First-principles data

trigonal VW3S7Se (P3m1) by rev-vdW-DF2 -> net spin moment 0.06 μ_B/atom
tetragonal TiCrN2 (P4/mmm) by PBEsol -> net spin moment 0.60 μ_B/atom
rhombohedral BaNiCr3O8 (R-3m) by r2SCAN -> net spin moment 0.61 μ_B/atom
orthorhombic CrNbS4 (Cmmm) by r2SCAN -> net spin moment 0.46 μ_B/atom
rhombohedral Bi2FeAlO6 (R3) by rSCAN -> net spin moment 0.50 μ_B/atom
MoVSe4 (P-6m2), on the lattice of MoVS4 by LDA -> net spin moment 0.00 μ_B/atom
monoclinic Cr3Se4 (C2/m) by r2SCAN -> net spin moment 1.43 μ_B/atom
monoclinic VO2 (P2_1/c) by r2SCAN+D3(BJ)-ATM -> net spin moment 0.33 μ_B/atom
orthorhombic GdMoRe3Si2 (Pnnm) by PBE+U -> net spin moment 1.01 μ_B/atom
rhombohedral CoPtNi2 (R-3m) by vdW-DF -> net spin moment 0.86 μ_B/atom
MnFeNi6 (P4/mmm), -1.2% biaxial strain in the (001) plane by LDA -> net spin moment 1.13 μ_B/atom
orthorhombic FeCo3 (Cmmm) by PBEsol -> net spin moment 1.82 μ_B/atom
tetragonal Ba2FeTaO6 (P4/mmm), spins ferromagnetic by r2SCAN -> net spin moment 0.47 μ_B/atom
orthorhombic IrCo3 (Cmmm) by RPBE -> net spin moment 1.38 μ_B/atom
cubic Mn3InC (Pm-3m) by AM05 -> net spin moment 0.84 μ_B/atom
rhombohedral ordered Ta0.75Nb0.25Co2 (R3m), spins alternating (11-20) planes by PBE -> net spin moment 0.00 μ_B/atom
Ba3MnNiO6 (C2/c) by r2SCAN -> net spin moment 0.45 μ_B/atom
cubic NiCoAl (F-43m) by PBE (remark: doubtful) -> net spin moment 0.37 μ_B/atom
Cu3ZnO4 (Cmmm) by PBE -> net spin moment 0.00 μ_B/atom
monoclinic MnSb4 (C2/m) by PBEsol -> net spin moment 0.42 μ_B/atom
rhombohedral CuNi (R-3m), on the lattice of PdNi by PBEsol -> net spin moment 0.08 μ_B/atom
FeCoMn2 (F-43m), +2% biaxial strain in the (111) plane by PBE -> net spin moment 1.71 μ_B/atom
tetragonal TiTaO4 (P-4m2), at 12 GPa by r2SCAN -> net spin moment 0.16 μ_B/atom
monoclinic MnSbSe2I (C2/m), spins alternating (001) planes by r2SCAN -> net spin moment 0.00 μ_B/atom
rhombohedral IrCo (R-3m) by PBE (remark: not the ground state) -> net spin moment 0.86 μ_B/atom
CrAlBr6, two-dimensional (2D) nanosheet by PBEsol -> net spin moment 0.38 μ_B/atom
trigonal Ir3Co7 (P3m1), +1% biaxial strain in the (0001) plane by PBEsol -> net spin moment 1.14 μ_B/atom
CoAuAg2 (Pmm2) by optB88-vdW -> net spin moment 0.44 μ_B/atom
orthorhombic PdPt2Ni (Pmmm) by revPBE -> net spin moment 0.43 μ_B/atom
YCrO3 (Pnma), +2% biaxial strain in the (100) plane by PBE (remark: not the ground state) -> net spin moment 0.60 μ_B/atom
orthorhombic Fe4Ni (Fmmm) by PBEsol -> net spin moment 1.91 μ_B/atom; vs experimental value: Fe0.8Ni0.2 (alloy): saturation moment per atom = 2.22 μB
CdMn2O4 (I41/a) by LAK (remark: not the ground state) -> net spin moment 1.14 μ_B/atom